With r²SCAN+rVV10, we obtain for Bi₃CsSe₅ (space group Pnma) an ε(0) of 35.4.
With r2SCAN, we obtain for Mg₂Ni₃Si Laves phase a formation energy from the elements of -0.44 eV per atom.
Calculations on GaGeLi₂ (space group Fm-3m) with PBE yield a calculated bandgap of 0.00 eV.
With r2SCAN, we obtain for AlCaGa (space group Pnma) a volume of 21.5 A^3/atom.